Computed values

formation of 2 NH₂* from N₂H₄* on Mo(110) at a precoverage of 2.9 (CH₃)₃CN nm⁻², 1.75 nm² surface supercell by optB88-vdW//rev-vdW-DF2 (remark: the same calculation in rev-vdW-DF2 missed its lab check on clean surfaces' barriers; any barrier to entering the layer is left out) -> energy of the transition state relative to the gas-phase reactant -0.86 eV
Si on Al's site near the interface of amorphous Al2O3 on amorphous SiO2, 4.9 Å into the amorphous Al2O3 from interface 2, at a site bonded to 5 O by TASK (remark: one site in one model; one charge is only metastable; the glass itself may hold the carrier; involves a charge at which the stack's own anions bond to each other; the same calculation in HSE06 missed its lab check) -> transition level above valence band of amorphous Al2O3 (+3/+2) -0.73 eV
gaseous MnCp(CO)(PH3), name: carbonyl(cyclopentadienyl)(phosphine)manganese by PBE0-D3(BJ)//ωB97X-D3(BJ) (remark: not checked against measurements) -> anion vertical detachment energy 0.84 eV
reaction Co(CF₃)(CO)₄⁺(g) → Co(CO)₄⁺(g) + CF₃(g) by ωB97M-V//ωB97X-D3(BJ) (remark: not checked against measurements; the double hybrid and the other functionals disagree; a ground state's spin is unsure) -> dissociation energy at 0 K 1.31 eV
wurtzite BeO, Nb on the Be site (Nb_Be) by HSE06 (remark: less sure for a partly filled d or f shell; a charge may not be stable; the host's gap may be too narrow) -> transition level above valence band (-1/-2) 8.38 eV, transition level below conduction band (-1/-2) 1.18 eV, transition level above valence band (-2/-3) 8.43 eV, transition level below conduction band (-2/-3) 1.14 eV
hydroxylated monoclinic HfO₂(1̄11) surface bearing 2.3 terminal OH and 2.3 bridging OH per nm², reaction O-H* + GaMe3 → O-GaMe2* + CH4 (first ligand exchange), 1.31 nm² surface cell by RPBE//r²SCAN+rVV10 (remark: not checked against measurements) -> reaction energy (from the separated reactants to the separated products, at the best site found) -1.34 eV
HF adsorbed on RuAl(110) exposing both Al and Ru atoms by detailed balance with unit sticking on r²SCAN+rVV10//rev-vdW-DF2 (remark: the same calculation in rev-vdW-DF2 missed its lab check on binding energies; the slab's lower magnetic state isn't used) -> log10 of the desorption rate constant in s⁻¹ (200 °C) 10.5, log10 of the desorption rate constant in s⁻¹ (300 °C) 11.0, log10 of the desorption rate constant in s⁻¹ (400 °C) 11.4
SrF₂ (Fm3̄m, no. 225), CaF2-type, under uniaxial tensile stress along [100] by PBEsol (remark: not checked against measurements; in r2SCAN an instability sets in before the peak) -> engineering tensile strain at the peak stress 50 %
otherwise H-passivated C(110) diamond surface, reaction C2H4(g) → C2H4* (addition to dangling bonds; one C atom bonds to each site) at two top atoms that face each other across a trough (bare C and bare C), surface cell area 1.07 nm² by r²SCAN+rVV10 -> length of the new C-C bond in the product (shorter of two) 1.56 Å, length of the new C-C bond in the product (longer of two) 1.56 Å
borophosphosilicate glass with three B and two P to 14 Si (modelled as Si28B6P4O75), reaction B-O + CH3OH → B-OCH3 + H-O of one molecule with one B-O bond, at one 1.35 Å bond picked for a low product, with the attacked B bonded to 3 O, and the leaving O to 1 B and 1 Si at an angle of 155° to the bond by transition-state theory on r²SCAN+rVV10 (remark: not checked against measurements; the glass is a bond-switching model; a higher saddle may lie on the way; no tunnelling or back reaction) -> log10 of the prefactor in s⁻¹ (including the zero-point term, 900 °C) 13.7
V_C near the interface of SiO₂ on the polar faces of 4H-SiC, model 3, interface 2: SiO₂ on the (0001̄) C-polar face of 4H-SiC, site 5.8 Å into the 4H-SiC, 4 Si neighbours by HISS (remark: one site in one model; the same calculation in HSE06 missed its lab check) -> effective correlation energy U (charge +1) 0.12 eV, effective correlation energy U (charge 0) 1.34 eV, effective correlation energy U (charge -1) -0.08 eV
α-cristobalite SiO2(101) with 4.9 single silanols per nm², band of the bend of OH bonded to Si (mixed with the motion of the slab's own bonds; Si-O stretch of OH bonded to Si; the lower in wavenumber of 2 such; 2 modes per cell) at the reacting site before the step O-HfCl3* + MeNH2 → O-HfCl2(NHMe)* + HCl (earlier: HfCl4 binds at O-H and loses Cl as HCl), 1.6 nm² cell by rev-vdW-DF2 (remark: such values missed their lab check in r2SCAN+rVV10; less sure, as it couples to atoms that were held) -> harmonic wavenumber (intensity-weighted mean) 847 cm-1
amorphous In-Zn-O with In:Zn = 2:1, O atom (bonded to 3 In; 3.37 Å from the defect) at an O vacancy (charge 0; the missing O was bonded to 3 In; nearest metals In at 1.7 Å, In at 2.3 Å, In at 2.5 Å, In at 3.0 Å and In at 3.2 Å) by r2SCAN (remark: such values missed their lab check; a learned potential made the glass; the structure isn't a minimum in HSE06) -> quadrupole coupling C_Q of ¹⁷O 5.52 MHz, field-gradient asymmetry η 0.55
fluorinated anatase TiO₂(101), with 5.2 terminal F and 5.2 bridging F per nm², O atom (bonded to H and C, and to Ti of the surface; donating an H bond to F) of intact adsorbed acetylacetone (enol), surface coverage 0.86 nm⁻² by r²SCAN+rVV10 (remark: a bond of the surface opens) -> bond length O-H 1.00 Å, bond length O-C 1.33 Å, bond length O-Ti (to the surface) 2.35 Å, hydrogen-bond length from H to its acceptor (donated to F) 1.56 Å, height above the adsorbate-free surface's top heavy atom 0.7 Å
(100)-oriented Si₀.₅Ge₀.₅ with a bare surface (tilted dimers, p(2×2) superstructure), C atom (bonded to 3 H and Al; one of 2 alike) of intact adsorbed AlMe2Cl, surface coverage 0.82 nm⁻² by HSE06 ΔSCF on r²SCAN+rVV10 geometries (remark: not checked against measurements; one random arrangement of the alloy; at best metastable, as a reacted form is lower) -> core-level C 1s binding-energy shift (relative to C bonded to 3 H and Al in gaseous AlMe2Cl) -1.65 eV
glassy Zn₂SiO₄, reaction Si-O + NH3 → Si-NH2 + H-O of one molecule with one Si-O bond, for one 1.63 Å Si–O bond chosen for a low-energy transition state, attacked Si bonded to 4 O, leaving O bonded to 1 Si and 2 Zn at 112° and 141° to that bond by rev-vdW-DF2 on r²SCAN+rVV10 geometries (remark: the same calculation in r2SCAN+rVV10 missed its lab check on reaction energies; a learned potential made the glass; other bonds change too; the search is unsure in glasses with a metal; the attacked bond doesn't fully break; includes a lasting rearrangement of the glass) -> reaction energy (from the free gas and the empty glass, negative if favourable) 0.42 eV
hydroxylated α-Al₂O₃(0001) surface with 15.3 bridging OH groups per nm², band of the O-H stretch of hydrogen-bonded OH bonded to two Al and Hf (2 modes per cell) at the reacting site before the step O-H* + O-Hf(OH)3* → (O)2Hf(OH)2* + H2O (earlier: HfCl4 binds at O-H and loses Cl as HCl, then H2O replaces the grafted group's Cl with OH, releasing HCl (three times)), 1.4 nm² supercell by r²SCAN+rVV10 (remark: such values missed their lab check in r2SCAN+rVV10; rough for a hydrogen-bonded group) -> anharmonic wavenumber (Morse estimate) 3221 cm-1
bare Al(111), C atom (in C12H10Co2O6; bonded to 3 H and C; one of 3 alike) of reacted dicobalt hexacarbonyl tert-butylacetylene (rearranged), coverage 0.91 per nm² by PBEsol ΔSCF on r²SCAN+rVV10 geometries (remark: its lab check passed, but had no case like this; other products may be lower; the hole is probably overscreened in this small cell; a charge-transfer final state, so the main line may lie higher) -> core-level C 1s binding energy (from the Fermi level, calibrated to one measured line) 285.14 eV
diffusion of the pair of substitutional As and a vacancy on Si sites along the (114)[1-10] symmetric tilt grain boundary in C11b WSi2 by r2SCAN (remark: not checked against measurements) -> segregation energy from the same defect in bulk WSi2 (negative if bound) -2.15 eV
decomposition of the BH adsorbate to B and H adatoms on rhodium (100) by harmonic transition-state theory on r²SCAN+rVV10//rev-vdW-DF2 (remark: the same calculation in rev-vdW-DF2 missed its lab check on barriers; the saddle is mainly another motion than the bond's breaking) -> log10 of the forward rate constant in s⁻¹ (200 °C) 12.8, log10 of the forward rate constant in s⁻¹ (300 °C) 12.8, log10 of the forward rate constant in s⁻¹ (400 °C) 12.8, log10 of the backward rate constant in s⁻¹ (300 °C, per site at unit coverages) 9.3
AlN, B–H defect pair (B_Al–Hᵢ), charge 0, spin 1/2, about Cs symmetry, nucleus: Al with 4 N at 1.89 to 1.93 Å, 3.13 Å from the atom with the most spin, mean of 2 alike by DD-PBE0 on HSE06 geometries (remark: this charge is never the stable one; the isotropic part lacks core polarization) -> isotropic ²⁷Al hyperfine coupling a 20.0 MHz, axial ²⁷Al hyperfine coupling b (A∥ = a + 2b) 1.42 MHz
La-doped antipolar orthorhombic Pbca Hf₀.₅Zr₀.₅O₂ with 12.5% La on the cation sites and 3.12% charge-compensating O vacancies on the O sites, in-plane cell vectors of the polar phase's (111) plane scaled by 0% biaxial strain, own orientation of lowest energy, one special quasi-random Hf₁₄Zr₁₄La₄O₆₂ cell by HSE06 on r²SCAN+rVV10 geometries (remark: not checked against measurements) -> energy relative to the polar Pca21 film 4.3 meV per formula unit
InP, antisite In on the P sublattice (In_P), charge -1, spin 1/2, about Cs symmetry, nucleus: In with 4 In at 2.63 to 2.79 Å, part of the defect and with the most spin by r²SCAN on HSE06 geometries -> net spin on the atom (in its Voronoi cell) 0.266 electrons
amorphous In-Ga-O with In:Ga = 2:1, Ga atom (bonded to 4 O; to 5 O without the defect; 4.00 Å from the defect) at an O vacancy (charge 0; the missing O was bonded to 2 In and 1 Ga; nearest metals In at 1.7 Å, In at 1.9 Å, Ga at 2.0 Å, In at 3.6 Å and In at 3.8 Å) by HSE06 on r²SCAN geometries (remark: such values missed their lab check; a learned potential made the glass) -> quadrupole coupling C_Q of ⁷¹Ga 23.0 MHz
an extra Co atom in amorphous Na2Si2O5, charge +2, mean over cells by r2SCAN (remark: a learned potential made the glass) -> Bader charge of Co (at the transition state of migration) 1.33 e, net spin moment (at the transition state of migration) 3 μB, distance from Co to its nearest atom (at the transition state of migration) 1.95 Å, strain energy of the glass (at the transition state of migration) 4.38 eV
PtAl2 (Fm-3m), fluorite-type structure, under a constant hydrostatic pressure of 4 GPa, in tension along [100], other stresses relaxed, stress and strain counted from the hydrostatic state by r2SCAN -> strain enthalpy (at 1% tensile strain) 0.5 meV/atom, strain enthalpy (at 2.5% tensile strain) 3.2 meV/atom, strain enthalpy (at 5% tensile strain) 12.0 meV/atom, strain enthalpy (at 7.5% tensile strain) 25.8 meV/atom
splitting of chemisorbed SiCl₂ into adsorbed SiCl and a chlorine adatom on Si-terminated Mo₅Si₃(110) by RPBE//rev-vdW-DF2 (remark: not checked against measurements) -> reaction energy (each species adsorbed separately) -0.22 eV
CuSbP₂Se₆ monolayer, CuInP₂S₆ structure type, polar-start relaxation, P pointing up by r2SCAN (remark: not checked against measurements) -> valence band maximum relative to the vacuum above -5.479 eV, conduction band minimum relative to the vacuum above -3.969 eV
MgO, Ge on the Mg site (Ge_Mg), net magnetization 1 μB (q = +1), 0 μB (q = 0) by r2SCAN (remark: one charge is never the lowest (negative U); from an extrapolated curve; such barriers missed their lab check, and real ones can be far lower) -> classical capture barrier from the configuration-coordinate curves (electron capture at charge +1) 0.26 eV
zinc-blende GaP (F-43m), Re on Ga's site by HSE06 -> distance from the Re atom to its nearest neighbour, P (charge +1) 2.29 Å, displacement of the Re atom from the lattice site (charge +1) 0.05 Å, distance from the Re atom to its nearest neighbour, P (charge 0) 2.29 Å, displacement of the Re atom from the lattice site (charge 0) 0.02 Å, distance from the Re atom to its nearest neighbour, P (charge -1) 2.27 Å, displacement of the Re atom from the lattice site (charge -1) 0.11 Å
O vacancy complexed with NH near the amorphous HfO₂/monolayer WS₂ interface, 1.1 Å into the a-HfO₂ from interface 1 by HSE06+D3(BJ) (remark: one site in one model; shallow levels aren't counted; the passivant doesn't stay bonded at the defect) -> stable charge with the Fermi level at the VBM of monolayer WS2 2 e, stable charge with the Fermi level at the CBM of monolayer WS2 0.00 e
wurtzite AlN with Fe on 8.33% of the cation sites, stress-free, one quasi-random Al44Fe4N48 cell by LDA (remark: the same calculation in r2SCAN+rVV10 missed its lab check; the gap is narrow, which makes responses unsure) -> optical permittivity perpendicular to c 5.00, optical permittivity along c 5.29